First-principles data

According to PBEsol, WVTaSi6 in Fmm2 has an elastic Debye temperature θD of 622.3 K.
At the GW (G₀W₀@r²SCAN) level, a neutral missing O atom (site 4 of 5) in MnLiPO5 in P-1 (cell size N_atoms = 32) shows a computed largest eigenvalue gap in the neighborhood of the Fermi level of 2.745 eV and a computed HOMO-LUMO gap of 2.745 eV.
At the r2SCAN level, a Cu-for-Au substitution in Au12Ge in Im-3 (Cu doping level: 8.33%) shows an electronic density of states near the Fermi level (within about 0.4 eV) of 0.316 states/eV per atom.
According to TM, a neutral missing N atom (next to 6 Y) in GaSc2Y2N5 in R-3m (30-atom cell, chemical potentials of the pure elements) (remark: doubtful: it includes the strain energy of another functional's geometry) has an E_form of 3.80 eV.
At the r2SCAN level, a neutral missing Te atom (site 1 of 2) in GaSc4Te2Se in P2/m (cell size N_atoms = 32) shows an electronic density of states near the Fermi level (within about 0.4 eV) of 0.434 states/eV per atom.
At the PBEsol level, GaFe8Sc3 in R3m shows a cell parameter a of 4.789 angstrom and a c-axis length of 23.54 angstrom.
According to mBEEF, neutral Zn on the Pt site (site 1 of 3) in AlZn3Pt4Sr2 in P-4m2 (cell size N_atoms = 40) has an electronic density of states near the Fermi level (within about 0.4 eV) of 0.370 states/eV per atom.
At the HSE06+D3 level, a freestanding sheet of TeSe2 in C2/m (N = 3 layers) shows a computed band gap of 1.48 eV.
According to HSEsol, the (110) surface of Ni5Ga4Al in P4/mmm (6.1 Å film) has an electronic density of states near the Fermi level (within about 0.2 eV) of 0.407 states/eV per atom.
According to HSE06, a (11-20) slab of Ga2Mo3TiC2 in P3m1 (6.1-Å-thick slab) has a computed band gap of 0.00 eV.
At the LDA level, Ca substituting for Y (next to 1 Ni and 6 Pt) in Y3Pt2Ni in P21/m (1 in 12) shows an electronic density of states near the Fermi level (within about 0.4 eV) of 0.638 states/eV per atom.
At the WC level, Cd substituting for In in a sheet of InGaSeTe (1 in 9) (remark: doubtful) shows an electron work function of 4.91 eV.
According to MVS, IrRb2F6 in Fm-3m (remark: doubtful: the average over energy may be far from the value at the Fermi level itself, and can even change the other way) has an electronic density of states near the Fermi level (within about 0.4 eV) of 0.484 states/eV per atom and a spin polarization ratio near the Fermi energy of -91.22 %.
At the PBEsol+SOC level, a (0001) film of Rh2Pd3 (about 11 Å thick ({111} on the underlying cubic axes), with Ru for the outermost Rh) shows an electron work function of 5.40 eV.
According to r2SCAN, a neutral missing Pb atom in PbInRh3S2 in R-3m (28-atom cell, chemical potentials of the pure elements) has an E_form of 2.61 eV.
According to PET-OMat-S (machine-learned potential), Au5Ni13Li2 in P1 (dopants close together) has a pair binding energy (negative = bound) of 0.039 eV.
According to HSEsol, IrV3TiZr in R3m has a computed band gap of 0.00 eV.
At the vdW-DF2 level, a Hf-for-Co substitution in B20 cobalt monosilicide (substitution level 1/16) shows an energy of substitution of 2.20 eV.
According to r2SCAN, the (100) surface of BaBi5 in Immm (10.1 Å film) has a surface energy σ of 0.29 J m⁻².
At the PBEsol level, a (0001) slab of Ta3S4 in P6_3/m (5.0-Å-thick slab) shows an electron work function of 4.25 eV.
According to LDA, a (110) slab of Al2FeSc in P4/mmm (8.3-Å-thick slab) has a computed band gap of 0.00 eV.
At the PBEsol level, the (010) surface of Rb2Se5 in C2/m (8.5 Å film) shows a valence band maximum below the vacuum level of 4.29 eV.
According to HSE06, a (010) slab of Bi3AsSe3 in P2_1/m (8.4-Å-thick slab) has a computed lowest direct bandgap of 0.996 eV.
According to r²SCAN+SOC, Bi substituting for Zr in HfZr2NbN4 in P4/mmm (1 in 8) has an electronic density of states near the Fermi level (within about 0.4 eV) of 0.341 states/eV per atom.
At the mBEEF level, a Cd-for-Ag substitution in AgCoRu6 in P4/mmm (substitution level 1/4) (remark: doubtful: it includes the strain energy of another functional's geometry) shows an energy of substitution of 0.01 eV.
At the r²SCAN+D3(BJ)-ATM level, a (001) slab of CuCd2P2O8 in P-1 (19.5-Å-thick slab) shows a conduction band minimum below the vacuum level of 4.83 eV.
According to CAM-B3LYP, CoMgLiNaF6 in R3 has a V/N of 11.0 Å³ per atom.
At the PBEsol+D3(BJ) level, GeSi4C4Sn in I-4 shows a computed largest eigenvalue gap in the neighborhood of the Fermi level of 0.951 eV and a computed HOMO-LUMO gap of 0.951 eV.
At the LDA level, Bi2In9Y6La3Te16 in P1 (dopants close together) (remark: doubtful: it includes the strain energy of another functional's geometry) shows a pair binding energy (negative = bound) of 0.237 eV.
At the PET-OMat-S (machine-learned potential) level, a Pb-for-Nb substitution in niobium diboride (NbB2) in P-3m1 (substitution level 1/18) shows an energy of substitution of 7.84 eV.
According to r2SCAN, a Ti-for-Ta substitution (5-fold site) in potassium tantalum oxide (KTaO3) in C2/m (Ti doping level: 25%) has a cell parameter a of 9.650 angstrom, a lattice constant b of 8.370 angstrom, a c-axis length of 7.815 angstrom, an avg. dopant–NN distance (5 neighbors) of 1.930 angstrom and a change in average atomic volume of -0.728 %.
At the r2SCAN level, neutral B on the Al site (site 2 of 3) in Al3BN2P2 in P3m1 (cell size N_atoms = 32) shows an electronic density of states near the Fermi level (within about 0.4 eV) of 0.069 states/eV per atom.